Simulation summary

r²SCAN predicts that an In atom (bonded to 6 O; 3.66 Å from the defect) at interstitial H (charge +1; as a hydroxyl; nearest metals Zn at 2.4 Å, In at 2.6 Å, In at 2.7 Å, In at 3.0 Å and In at 3.1 Å) in a-In-Zn-O (cation ratio In:Zn = 5:1) (remark: such values missed their lab check, which had only other elements; a learned potential made the glass) has a C_Q(¹¹⁵In) of -295 MHz and a quadrupolar asymmetry of 0.43.
ωB97M-V//r2SCAN+rVV10 gives the etch reaction CuCl(s) + dmpe(g) → CuCl(dmpe)(g) (dmpe = 1,2-bis(dimethylphosphino)ethane) of bulk solid phase of CuCl [F-43m] (remark: only r2SCAN+rVV10 has a lab check's verdict) an energy change of the overall reaction per etched atom of -0.10 eV.
LDA predicts that polar Pca2₁ Hf₀.₅Zr₀.₅O₂ with cation-site Al and anion-site F fractions of 6.25% and 3.12% respectively (stress-free, one quasi-random Hf15Zr15Al2O62F2 cell, single domain, axis 1 the long one and 3 along the polarization as counted from fluorite) (remark: not checked against measurements) has a C44 of 85 GPa, a C55 of 85 GPa and a C66 of 120 GPa.
B3LYP-D4/C-PCM gives the second transition state for Mo–O bond cleavage by aqueous F⁻ in the MoO₃ cluster model MoO₂(OH)-OMoO₂OH (1 further explicit water, etchant at 1 mol/L, a path on which the metal first binds the new group; at this point: Mo-O breaks and 2 H transfers) a Mo-O bond distance (bond to the leaving group) of 2.505 angstrom and a magnitude of the imaginary vibrational frequency of 661 cm⁻¹.